Lu7YO12 [I212121]; r2SCAN meta-GGA; isochoric specific heat at 298 K: 0.267 J/(g K)
CaMnF6 [R-3]; r2SCAN+U; isochoric specific heat at 298 K: 0.770 J/(g K)
orthorhombic perovskite CsCaI3; r2SCAN+rVV10; isochoric specific heat at 298 K: 0.221 J/(g K)
PbCl2-type ThS2 [Pnma]; r2SCAN meta-GGA; isochoric specific heat at 298 K: 0.233 J/(g K)
Li2NiO3 [C2/m]; r2SCAN+U; isochoric specific heat at 298 K: 0.869 J/(g K)
Th(NO3)2(OH)2·2H2O [C2/c]; r2SCAN+rVV10; isochoric specific heat at 298 K: 0.618 J/(g K)
Sc(NH3)Cl3 [P-1]; r2SCAN+rVV10; isochoric specific heat at 298 K: 0.784 J/(g K)
IrF3 [R-3c]; r2SCAN meta-GGA; isochoric specific heat at 298 K: 0.318 J/(g K)
K2TeO3 [P-3]; r2SCAN meta-GGA; isochoric specific heat at 298 K: 0.501 J/(g K)
BaLa2F8 [C2/m]; r2SCAN meta-GGA; isochoric specific heat at 298 K: 0.436 J/(g K)
Ag2CdGeS4 [I-42m]; r2SCAN meta-GGA; isochoric specific heat at 298 K: 0.347 J/(g K)
Cs2CuBr4 [Pnma]; r2SCAN+rVV10; isochoric specific heat at 298 K: 0.263 J/(g K)
RbNa3Li12Si4O16 [I4/m]; r2SCAN meta-GGA; isochoric specific heat at 298 K: 1.03 J/(g K)
LiAlSi4O10 petalite; r2SCAN meta-GGA; isochoric specific heat at 298 K: 0.795 J/(g K)
SrAs2O6 [P63/mcm]; r2SCAN meta-GGA; isochoric specific heat at 298 K: 0.470 J/(g K)
Ni6O7 [P-1]; r2SCAN+U; isochoric specific heat at 298 K: 0.546 J/(g K)
enargite-type Cu3PSe4; r2SCAN meta-GGA; isochoric specific heat at 298 K: 0.348 J/(g K)
AlRhF6 [R-3]; r2SCAN meta-GGA; isochoric specific heat at 298 K: 0.626 J/(g K)
half-Heusler TiCoAs; r2SCAN meta-GGA; isochoric specific heat at 298 K: 0.368 J/(g K)
NaNdSe2 [R-3m]; r2SCAN+rVV10; isochoric specific heat at 298 K: 0.297 J/(g K)
CdBeO2 [Pna21]; r2SCAN meta-GGA; isochoric specific heat at 298 K: 0.453 J/(g K)
Na2GeTeO6 [P-31c]; r2SCAN meta-GGA; isochoric specific heat at 298 K: 0.538 J/(g K)
ScZr3F15 [R-3c]; r2SCAN meta-GGA; isochoric specific heat at 298 K: 0.648 J/(g K)
Ga2V4O9 [C2/c]; r2SCAN+U; isochoric specific heat at 298 K: 0.574 J/(g K)